DFT results

| crystal | system | functional | remark | result |
|---|---|---|---|---|
| a-InGaZnO₄:F_i | fluoride site at q = -1, bond lengths F–Zn 2.02 and 2.06 Å, F–In 2.31 Å, E_F at the CBM, relative to ½F₂ | DD-PBE0 | a learned potential made the glass; not checked against measurements; one site in one model | formation energy (charge -1) -3.47 eV |
| atomic O adsorbed on Ir(111) precovered with 3.9 C per nm² | 1.03 nm² cell | rev-vdW-DF2 | this method missed its lab check on clean surfaces; the search may have missed a lower arrangement of the layer | formation energy (against H2O(g) and H2(g)) 0.89 eV; change in adsorption energy from the clean surface (positive if weaker) 0.44 eV |
| atomic Si adsorbed on Si-terminated tetragonal WSi2(112) | - | rev-vdW-DF2 | this method missed its lab check | formation energy (against SiH4(g) and H2(g)) -0.16 eV |
| interstitial O in amorphous In-Zn oxide (In:Zn = 1:3) | mean over sites, Fermi level at the conduction band minimum, against ½O2 | HISS | a learned potential made the glass; not checked against measurements, and a related check on crystals missed | formation energy (charge 0) 0.71 eV; formation energy (charge -2) -1.21 eV |
| NH2N adsorbed on Ru(10-11) | - | RPBE//rev-vdW-DF2 | the same calculation in rev-vdW-DF2 missed its lab check | formation energy (against NH3(g) and H2(g)) 1.31 eV |
| SiHN(CH₃)₂ adsorbed on the TiSi₂ (131) facet terminated by silicon and titanium (C54 structure, a axis shortest, c axis longest) | - | r²SCAN+rVV10//rev-vdW-DF2 | the same calculation in rev-vdW-DF2 missed its lab check | formation energy (against CH4(g), NH3(g), SiH4(g) and H2(g)) -0.34 eV |
| CH₃CH₂CH₂/β-Mo₂N(001) (mixed Mo/N termination) | - | r²SCAN+rVV10//rev-vdW-DF2 | the same calculation in rev-vdW-DF2 missed its lab check | formation energy (against CH4(g) and H2(g)) 1.35 eV |
| CH₃N(C)CH₂CCH/Ni(111) adsorption system | - | rev-vdW-DF2 | this method missed its lab check | formation energy (against CH4(g), NH3(g) and H2(g)) 4.77 eV |
| H* on Al-terminated RuAl(100) (* = surface-bound atom) | - | rev-vdW-DF2 | this method missed its lab check | formation energy (against H2(g)) -0.19 eV |
| TaH2Cp2 adsorbed on Si-terminated TaSi2(10-12) | - | rev-vdW-DF2 | this method missed its lab check | formation energy (against Ta(s), CH4(g) and H2(g)) 8.92 eV |
| O_i defect in amorphous In-Ga-Zn oxide, cation ratio In:Ga:Zn = 1:3:6 | at a site where it rests at charge 0 as a peroxide ion, with O bonded to Ga at 1.95 Å, Zn at 2.00 Å, Zn at 2.23 Å, and O bonded to In at 2.31 Å, In at 2.36 Å, Fermi level at the conduction band minimum, against ½O2 | HISS | a learned potential made the glass; not checked against measurements, and a related check on crystals missed; a single hole may be bound too weakly; one site in one model | formation energy (charge -1) 0.08 eV |
| CH₂C on CO-precovered Rh(111) (6.0 CO/nm²) | slab area 1.01 × 10⁻¹⁴ cm² per cell | r²SCAN+rVV10//rev-vdW-DF2 | the same calculation in rev-vdW-DF2 missed its lab check on clean surfaces; the slab's lower magnetic state isn't used | formation energy (against CH4(g) and H2(g)) 1.69 eV; change in adsorption energy from the clean surface (positive if weaker) 0.01 eV |
| CHCCHCHCC adsorbed at the (011) face of PtSi with Si termination (axis convention b < a < c) | - | optB88-vdW//rev-vdW-DF2 | the same calculation in rev-vdW-DF2 missed its lab check | formation energy (against CH4(g) and H2(g)) 8.31 eV |
| Ta(N(CH3)2)2(NH2) adsorbed on N-terminated ε-TaN(10-11) | - | rev-vdW-DF2 | this method missed its lab check | formation energy (against Ta(s), CH4(g), NH3(g) and H2(g)) -0.27 eV |
| CH on Si-terminated CoSi₂(111) with 16.1 preadsorbed Si atoms per nm² | slab area 1.12 × 10⁻¹⁴ cm² per cell | RPBE//rev-vdW-DF2 | the same calculation in rev-vdW-DF2 missed its lab check on clean surfaces | formation energy (against CH4(g) and H2(g)) 2.75 eV; change in adsorption energy from the clean surface (positive if weaker) 0.44 eV |
| one added water molecule (whole or as two hydroxyls) in amorphous Ga-Zn oxide (Ga:Zn = 2:1) | at a site beside a void where it rests at charge 0 as two hydroxyls, with O bonded to Ga at 1.88 Å, Ga at 1.95 Å, and O bonded to Ga at 1.83 Å, Fermi level at the conduction band minimum, against water vapour | HSE06 | a learned potential made the glass; not checked against measurements, and a related check on crystals missed; without dispersion; one site in one model; includes a lasting rearrangement of the glass | formation energy (charge 0) -0.82 eV |